Task: estimate the r2SCAN result for ordered PbSe0.4Te0.6 in #71.
Answer: ΔE_f -0.6 eV per atom